[r2SCAN with semicore states] a-InGaZnO₄ at a low density of 5.24 g/cm³, Zn atom (bonded to 4 O at 1.93 to 2.03 Å), pristine structure from quench run 8 (remark: such values missed their lab check; a learned potential made the glass): ⁶⁷Zn quadrupole coupling constant (C_Q) = 16.6 MHz